DFT (LDA) predicts that ZrPt2S5Se (#156) (remark: doubtful: it includes the strain energy of another functional's geometry) has a formation energy of -0.86 eV per atom.
DFT-HSE06 gives WMo5Pt2 (#115) (remark: doubtful: it includes the strain energy of another functional's geometry) a formation energy of -0.05 eV per atom.
DFT-PBEsol predicts that Sc2IrNi3 (R-3m) has a formation energy of -0.64 eV per atom.
optB88-vdW predicts that Cs2Cd2SSe2 (C2/m) has a formation energy of -1.12 eV per atom.
optB88-vdW gives InGa2AlSb4 (P-42m) a formation energy of -0.16 eV per atom.
DFT (LDA) predicts that Sn2CuIn (#123) (remark: doubtful: it includes the strain energy of another functional's geometry) has a formation energy of 0.25 eV per atom.
PET-OMat-S (machine-learned potential) predicts that CaYPt4In2 (P-6m2) has a formation energy of -0.85 eV per atom.
mBEEF gives Sr2IrH5 (#107) a formation energy of -0.63 eV per atom.
SevenNet-0+D3(BJ) (machine-learned potential) predicts that Pb2Sb2O4IBr (#6) (remark: doubtful: it relaxed to a cell whose proportions differ from the given one's by over 8%) has a formation energy of -1.30 eV per atom.
PET-OMat-S+D3(BJ) (machine-learned potential) gives SrMgSSe (#160) a formation energy of -1.77 eV per atom.
DFT-HSE06 gives Ge3As4 (I-43d) a formation energy of 0.17 eV per atom.
MACE-MPA-0 (machine-learned potential) gives ZrTiN2O (#12) a formation energy of -2.04 eV per atom.
DFT-PBEsol gives Sn2Ge3Si3 (#35) a formation energy of 0.09 eV per atom.
r2SCAN+D3(BJ) gives Li2CdSnBr6 (#146) (remark: doubtful: it includes the strain energy of another functional's geometry) a formation energy of -1.40 eV per atom.
DFT-HSE06 predicts that Sc2PdAl6 (#164) (remark: doubtful: it includes the strain energy of another functional's geometry) has a formation energy of -0.57 eV per atom.
DFT (LDA) gives SnGeC4 (P3m1) a formation energy of 1.05 eV per atom.
DFT-HSE06 predicts that TaMo5 (#123) (remark: doubtful: it includes the strain energy of another functional's geometry) has a formation energy of -0.10 eV per atom.
PET-OMat-S (machine-learned potential) predicts that TaTi4VC3 (#156) has a formation energy of -0.60 eV per atom.
DFT-r2SCAN predicts that In2GaAlP4 (I-42m) has a formation energy of -0.49 eV per atom.
SCAN+rVV10 gives ScMoN3 (#40) a formation energy of -1.05 eV per atom.
DFT-PBEsol predicts that Ga2Al2B3Sb7 (#119) has a formation energy of 0.24 eV per atom.
DFT-r2SCAN predicts that CsInS2 (#166) has a formation energy of -1.07 eV per atom.
DFT (LDA) gives Ga5P4Bi (#160) a formation energy of -0.26 eV per atom.
PET-OMat-S (machine-learned potential) gives Ag2CuAl9 (P-3m1) a formation energy of 0.03 eV per atom.